HfNb3Ru2Zn2 (I4mm) / PET-OMAD-S (machine-learned potential) / shear modulus (Hill average): 46.48 GPa / Young's modulus (Hill average): 127.0 GPa / highest zone-centre vibration of the computed cell: 215.2 cm⁻¹ / Poisson's ratio (Hill average): 0.367 / longitudinal speed of sound in a polycrystal: 4.644 km/s / transverse speed of sound in a polycrystal: 2.130 km/s
aluminum indium gallium oxide AlIn₂GaO₆ (P6̄m2) / PBEsol / shear modulus (Hill average): 83.04 GPa / Young's modulus (Hill average): 217.7 GPa / elastic constant C11: 288.7 GPa / elastic constant C12: 153.1 GPa / elastic constant C13: 135.5 GPa
La1 O6 Pb1 Sb1 (P312) / MACE-MPA-0+D3(BJ) (machine-learned potential) / shear modulus (Hill average): 44.27 GPa / Young's modulus (Hill average): 117.6 GPa / elastic constant C11: 209.7 GPa / elastic constant C12: 114.7 GPa / elastic constant C13: 77.85 GPa / elastic constant C33: 123.8 GPa
thallium indium ruthenium hydride TlInRuH₆ (P312) / MACE-MPA-0 (machine-learned potential) / shear modulus (Hill average): 18.10 GPa / Young's modulus (Hill average): 48.07 GPa / elastic constant C11: 107.4 GPa / elastic constant C12: 61.46 GPa / elastic constant C13: 19.36 GPa / elastic constant C33: 52.40 GPa